Q: What does r2SCAN+rVV10 give for NdH2Br [R-3m]?
A: The minimum Nd–H interatomic distance is 2.27 angstrom and the minimum Nd–Br interatomic distance is 3.00 angstrom.

Q: What does r²SCAN give for Ba4Sb2O9 [P6_3/m]?
A: The K/μ is 2.31, the longitudinal elastic wave velocity (vl) is 4.64 km/s, the transverse sound velocity is 2.43 km/s, the vm is 2.72 km/s, the Debye temperature (ΘD) is 310 K and the minimum lattice thermal conductivity is 0.78 W m-1 K-1.

Q: What does r²SCAN give for Ba2Pt2Ge [C2/c]?
A: The density of electronic states at εF is 0.44 per eV per atom.

Task: estimate the r²SCAN result for MgHf2Al3 [P6_3/mmc].
Answer: density of electronic states at εF 0.50 per eV per atom